When the point defect Sn_Zn in zinc-blende ZnTe (lowest-energy structure taken separately for each charge) is calculated with HSE06 (remark: not checked against measurements), the transition level above the valence band top at a hydrostatic volume change of -1.5% (+1/0) is 1.044 eV, the transition level above the valence band top at a hydrostatic volume change of +1.5% (+1/0) is 1.015 eV, the transition level above the valence band top at -2% biaxial strain in the (001) plane (+1/0) is 0.981 eV, the transition level above the valence band top at +2% biaxial strain in the (001) plane (+1/0) is 0.908 eV, the transition level above the valence band top at -1% strain under uniaxial stress along [110] (+1/0) is 0.981 eV and the transition level above the valence band top at +1% strain under uniaxial stress along [110] (+1/0) is 0.994 eV.
We ran HSE06 on the (Ge_Si–F_O) defect complex in alpha-quartz SiO₂ (P3₂21, No. 154) (lowest-energy structure taken separately for each charge) (remark: the supercell may bias an open shell's anisotropy; not checked against measurements) and found that its transition level above the valence band top at a hydrostatic volume change of -1.5% (+1/0) is 4.053 eV, its transition level above the valence band top at a hydrostatic volume change of +1.5% (+1/0) is 3.903 eV, its transition level above the valence band top at -2% biaxial strain in the (001) plane (+1/0) is 4.152 eV, its transition level above the valence band top at +2% biaxial strain in the (001) plane (+1/0) is 3.769 eV, its transition level above the valence band top at -1% strain under uniaxial stress along [100] in the most favourable orientation (+1/0) is 4.016 eV and its transition level above the valence band top at +1% strain under uniaxial stress along [100] in the most favourable orientation (+1/0) is 3.914 eV.
When the (Y_Ge–F_O) defect complex in quartz-type GeO₂ (lowest-energy structure taken separately for each charge) is calculated with HSE06 (remark: the supercell may bias an open shell's anisotropy; not checked against measurements), the transition level above the valence band top at a hydrostatic volume change of -1.5% (+1/0) is 1.219 eV, the transition level above the valence band top at a hydrostatic volume change of +1.5% (+1/0) is 1.151 eV, the transition level above the valence band top at -2% biaxial strain in the (001) plane (+1/0) is 1.186 eV, the transition level above the valence band top at +2% biaxial strain in the (001) plane (+1/0) is 1.130 eV, the transition level above the valence band top at -1% strain under uniaxial stress along [100] in the most favourable orientation (+1/0) is 1.203 eV and the transition level above the valence band top at +1% strain under uniaxial stress along [100] in the most favourable orientation (+1/0) is 1.187 eV.
We ran HSE06 on the (Sr_Hf–C_O) defect complex in monoclinic HfO₂ (P2₁/c, No. 14) (lowest-energy structure taken separately for each charge) (remark: the supercell may bias an open shell's anisotropy; its two charges lie on unlike sites or axes; not checked against measurements) and found that its transition level above the valence band top at a hydrostatic volume change of -1.5% (-1/-2) is 3.691 eV, its transition level above the valence band top at a hydrostatic volume change of +1.5% (-1/-2) is 3.628 eV, its transition level above the valence band top at -2% biaxial strain in the (001) plane (-1/-2) is 3.533 eV, its transition level above the valence band top at -1% strain under uniaxial stress along [100] (-1/-2) is 3.581 eV and its transition level above the valence band top at +1% strain under uniaxial stress along [100] (-1/-2) is 3.762 eV.
When Al on Si's site next to Ti on Hf's site in HfSiO4 (I41/amd) (in its lowest form at each charge) is calculated with HSE06 (remark: the supercell may bias an open shell's anisotropy; not checked against measurements), the transition level above the valence band top at a hydrostatic volume change of -1.5% (0/-1) is 0.708 eV, the transition level above the valence band top at a hydrostatic volume change of +1.5% (0/-1) is 0.715 eV, the transition level above the valence band top at -2% biaxial strain in the (001) plane (0/-1) is 0.669 eV, the transition level above the valence band top at +2% biaxial strain in the (001) plane (0/-1) is 0.727 eV, the transition level above the valence band top at -1% strain under uniaxial stress along [100] in the most favourable orientation (0/-1) is 0.734 eV and the transition level above the valence band top at +1% strain under uniaxial stress along [100] in the most favourable orientation (0/-1) is 0.750 eV.
We ran HSE06 on Sc on Si's site next to interstitial H in 4H-SiC (P63mc) (in its lowest form at each charge) (remark: not checked against measurements) and found that its transition level above the valence band top at a hydrostatic volume change of -1.5% (0/-2) is 2.643 eV, its transition level above the valence band top at a hydrostatic volume change of +1.5% (0/-2) is 2.605 eV, its transition level above the valence band top at -2% biaxial strain in the (001) plane (0/-2) is 2.576 eV, its transition level above the valence band top at +2% biaxial strain in the (001) plane (0/-2) is 2.486 eV, its transition level above the valence band top at -1% strain under uniaxial stress along [100] in the most favourable orientation (0/-2) is 2.565 eV and its transition level above the valence band top at +1% strain under uniaxial stress along [100] in the most favourable orientation (0/-2) is 2.585 eV.
When Mg on In's site next to Sn on In's site in bixbyite In2O3 (Ia-3) (in its lowest form at each charge) is calculated with HSE06 (remark: the supercell may bias an open shell's anisotropy; not checked against measurements), the transition level above the valence band top at a hydrostatic volume change of -1.5% (+1/0) is 0.501 eV, the transition level above the valence band top at a hydrostatic volume change of +1.5% (+1/0) is 0.522 eV, the transition level above the valence band top at -2% biaxial strain in the (001) plane in the most favourable orientation (+1/0) is 0.582 eV, the transition level above the valence band top at +2% biaxial strain in the (001) plane in the most favourable orientation (+1/0) is 0.542 eV, the transition level above the valence band top at -1% strain under uniaxial stress along [110] in the most favourable orientation (+1/0) is 0.535 eV and the transition level above the valence band top at +1% strain under uniaxial stress along [110] in the most favourable orientation (+1/0) is 0.524 eV.
We ran HSE06 on the point defect Bi_In in zinc-blende InP (lowest-energy structure taken separately for each charge) and found that its transition level above the valence band top at a hydrostatic volume change of -1.5% (+1/0) is 0.753 eV, its transition level above the valence band top at a hydrostatic volume change of +1.5% (+1/0) is 0.725 eV, its transition level above the valence band top at -2% biaxial strain in the (001) plane (+1/0) is 0.677 eV, its transition level above the valence band top at +2% biaxial strain in the (001) plane (+1/0) is 0.590 eV, its transition level above the valence band top at -1% strain under uniaxial stress along [110] (+1/0) is 0.690 eV and its transition level above the valence band top at +1% strain under uniaxial stress along [110] (+1/0) is 0.700 eV.
We ran HSE06 on Sc on Al's site next to a vacancy of N in wurtzite AlN (P63mc) (in its lowest form at each charge) (remark: not checked against measurements) and found that its transition level above the valence band top at a hydrostatic volume change of -1.5% (0/-1) is 4.261 eV, its transition level above the valence band top at a hydrostatic volume change of +1.5% (0/-1) is 4.204 eV, its transition level above the valence band top at -2% biaxial strain in the (001) plane (0/-1) is 4.321 eV, its transition level above the valence band top at +2% biaxial strain in the (001) plane (0/-1) is 4.117 eV, its transition level above the valence band top at -1% strain under uniaxial stress along [100] in the most favourable orientation (0/-1) is 4.259 eV and its transition level above the valence band top at +1% strain under uniaxial stress along [100] in the most favourable orientation (0/-1) is 4.220 eV.
When the point defect Fe_Si in β-Si₃N₄ (lowest-energy structure taken separately for each charge) is calculated with HSE06 (remark: the spin is unsure; the supercell may bias an open shell's anisotropy; not checked against measurements), the transition level above the valence band top at a hydrostatic volume change of -1.5% (0/-1) is 0.755 eV, the transition level above the valence band top at a hydrostatic volume change of +1.5% (0/-1) is 0.741 eV, the transition level above the valence band top at -2% biaxial strain in the (001) plane (0/-1) is 0.658 eV, the transition level above the valence band top at +2% biaxial strain in the (001) plane (0/-1) is 0.863 eV, the transition level above the valence band top at -1% strain under uniaxial stress along [100] in the most favourable orientation (0/-1) is 0.736 eV and the transition level above the valence band top at +1% strain under uniaxial stress along [100] in the most favourable orientation (0/-1) is 0.768 eV.
We ran HSE06 on Ga on Al's site next to a vacancy of O in alpha-Al2O3 (R-3c) (in its lowest form at each charge) (remark: the supercell may bias an open shell's anisotropy; not checked against measurements) and found that its transition level above the valence band top at a hydrostatic volume change of -1.5% (0/-1) is 7.313 eV, its transition level above the valence band top at a hydrostatic volume change of +1.5% (0/-1) is 7.076 eV, its transition level above the valence band top at -2% biaxial strain in the (001) plane (0/-1) is 7.169 eV, its transition level above the valence band top at +2% biaxial strain in the (001) plane (0/-1) is 6.839 eV, its transition level above the valence band top at -1% strain under uniaxial stress along [100] in the most favourable orientation (0/-1) is 7.164 eV and its transition level above the valence band top at +1% strain under uniaxial stress along [100] in the most favourable orientation (0/-1) is 7.132 eV.